Calculated properties

Within DFT-LDA, Cu$_3$Ga$_3$S$_2$O$_4$ (P-1, No. 2) is found to have a calculated energy band gap of 1.20 eV. Within HSE, a (0001) film of Ca (about 13 Å thick, with Sr for the outermost Ca) is found to have a N(E) within ~0.2 eV of E$_F$ of 0.904 states/eV per atom. Co$_3$NiSe$_2$S$_6$ (C2/m, No. 12) was studied in rVV10, where its N(E) within ~0.4 eV of E$_F$ equals 0.684 states/eV per atom and its mixing enthalpy with respect to C2/m Co$_3$NiSe$_8$ and C2/m Co$_3$NiS$_8$ equals 5.037 meV atom⁻¹. Within HSE06+D3, AlSF (P3m1, No. 156) is found to have a cell volume per atom of 19.3 Å³ per atom. Within GLLB-SC, an isolated sheet of As$_2$Se$_3$ (P-3m1, No. 164) (3 layers) (remark: doubtful: the k-points may have missed a band edge, or a crossing of bands) is found to have a calculated energy band gap of 1.12 eV. Measurements on bulk As2Se3 (amorphous) find an optical gap of 1.8 eV (approximate). A neutral Zn-site vacancy in Fr$_2$ZnTe$_2$ (C2/c, No. 15) (30-atom cell) was studied in GGA-PBEsol, where its calculated max. energy gap near E$_F$ equals 1.618 eV and its calculated occupied-unoccupied gap equals 0.000 eV. A neutral Ir-site vacancy in SrIrGe$_3$ (I4mm, No. 107) (25-atom cell) was studied in BEEF-vdW, where its N(E) within ~0.4 eV of E$_F$ equals 0.379 states/eV per atom. the Ag$_6$Cu (11-20) surface (R-3, No. 148) (7.5 Å film) was studied in r²SCAN+rVV10 (remark: doubtful), where its N(E) within ~0.2 eV of E$_F$ equals 0.254 states/eV per atom. Within GGA-PBEsol, the (110) surface of Co4Ga3Al (P4/mmm) (4.0 Å film) is found to have a mean nearest-neighbour distance of 2.468 Å, a slab thickness between the outermost nuclei of 2.540 Å and a separation of the closest pair of atoms of 2.444 Å. Within r²SCAN, the (10-11) surface of Hg (P63/mmc) (10.0 Å film) (remark: doubtful: it includes the strain energy of another functional's geometry) is found to have a specific surface energy of 0.15 J/m². Cd$_4$ZnSTe$_4$ (R3m, No. 160) was studied in Stillinger-Weber (force field), where its lowest zone-centre optic mode frequency (negative when imaginary) equals 31.41 cm⁻¹. A neutral Zn-site vacancy in CaCuZnAl (R3m, No. 160) (32-atom cell, from the pure elements) was studied in r²SCAN, where its ΔE$_f$ equals 0.94 eV. Nb2V2S5Te3 (Pm) was studied in rev-vdW-DF2, where its cell volume per atom equals 21.4 Å³ per atom. As at the Al position in AgAlO$_2$ (P6$_3$/mmc, No. 194) (1 in 8) was studied in r²SCAN, where its energy of substitution equals 7.57 eV. The (001) surface of Mn2Fe5 (P-1) (12.3 Å film) was studied in HSE12s, where its N(E) within ~0.2 eV of E$_F$ equals 0.337 states/eV per atom and its largest on-site spin moment equals 4.380 μ_B. A sheet of V2Se3 was studied in r²SCAN+SOC, where its electron affinity (EA) equals 5.13 eV. Within WC, hexagonal antiperovskite NaBa$_3$N is found to have a N(E) within ~0.4 eV of E$_F$ of 0.828 states/eV per atom. Cd$_8$O$_2$Se$_5$S (P1, No. 1) was studied in GGA-PBEsol, where its cell volume per atom equals 24.3 Å³ per atom. Within r²SCAN+SOC, CaMgSb (I4/mmm, No. 139) is found to have a N(E) within ~0.2 eV of E$_F$ of 0.211 states/eV per atom. Within SevenNet-0 (machine-learned potential), a neutral Zn-on-Cu antisite defect in H$_6$Cu$_3$ZnO$_6$Cl$_2$ (P-3m1, No. 164) (36-atom cell, from the pure elements) is found to have a ΔE$_f$ of -1.84 eV. ZrMo$_2$B$_4$ (Immm, No. 71) was studied in GGA-PBEsol (remark: without LO-TO splitting), where its highest-frequency Γ mode without LO–TO splitting equals 728 cm⁻¹. Within r²SCAN, the SrRh$_2$As$_2$ (101) surface (I4/mmm, No. 139) (19.1 Å film) is found to have a mean nearest-neighbour distance of 2.575 Å, a slab thickness between the outermost nuclei of 18.21 Å and a separation of the closest pair of atoms of 2.347 Å. Within r²SCAN, Cu at the Pd position in SrPdPt$_2$O$_6$ (Cmmm, No. 65) (1 in 4) is found to have an a-axis lattice constant of 7.336 Å, a lattice parameter b of 10.39 Å, a c of 3.213 Å, an avg. dopant–NN distance (4 neighbors) of 1.980 Å and a volumetric strain based on volume per atom of -0.507 %. CaMgSb$_2$ (Pmmn, No. 59) was studied in PET-OMAD-S (machine-learned potential), where its lowest zone-centre optic mode frequency (negative when imaginary) equals -54.57 cm⁻¹.